Calculated properties

At the DFT (r2SCAN) level, Ag substituting for Cu (next to 1 Cu, 2 Hf and 4 Te) in Cu2HfTe3 [P-1] (1 in 8) shows a computed maximum gap around the Fermi energy of 0.294 eV and a computed gap between the highest occupied and lowest unoccupied levels of 0.294 eV.
According to PBE0, Ni_Co in Ca3ScCoO6 [R-3c, rhombohedral] (1/4 substitution) has a computed maximum gap around the Fermi energy of 3.528 eV, a computed gap between the highest occupied and lowest unoccupied levels of 0.000 eV, a total magnetic moment per cell of 1 μB and a maximum spin magnetic moment on a single atom of 1.127 μB.
At the DD-r2SCANH level, Bi2S2Te [R3m, rhombohedral] shows a computed maximum gap around the Fermi energy of 1.171 eV and a computed gap between the highest occupied and lowest unoccupied levels of 1.171 eV.
In the lab, undoped Cu2HgSnSe4 (stannite, I-42m) shows a band gap of 0.17 eV (300 K, direct). At the hybrid DFT (HSE06) level, Nb substituting for Sn in stannite Cu2HgSnSe4 [I-42m] (1 in 4) shows a computed maximum gap around the Fermi energy of 0.463 eV.
Experiment gives undoped In2Ge2O7 (C2/m) a band gap of 4.43 eV. According to hybrid DFT (HSE06), W_Ge in cubic indium digermanate (1/8 substitution) (remark: doubtful: the moment doesn't fit the electron count, so bands are partly filled on this k-mesh) has a computed maximum gap around the Fermi energy of 2.182 eV, a computed gap between the highest occupied and lowest unoccupied levels of 0.000 eV, a total magnetic moment per cell of 1.5 μB and a maximum spin magnetic moment on a single atom of 0.693 μB.
At the N12 level, KAlC2O6 [R-3, rhombohedral] shows a computed maximum gap around the Fermi energy of 5.121 eV and a computed gap between the highest occupied and lowest unoccupied levels of 5.121 eV.
According to DFT (r2SCAN), Se_P^{×} in AlPSe3 [C2/m, monoclinic] (30 atoms per supercell) (remark: doubtful: the run may have ended in a false, metastable or unconverged electronic or spin state) has a computed maximum gap around the Fermi energy of 0.803 eV and a computed gap between the highest occupied and lowest unoccupied levels of 0.000 eV.
At the GW (G0W0 from r2SCAN) level, Li2Mg2BiAs [P-4m2, tetragonal] shows a computed maximum gap around the Fermi energy of 1.367 eV and a computed gap between the highest occupied and lowest unoccupied levels of 1.367 eV.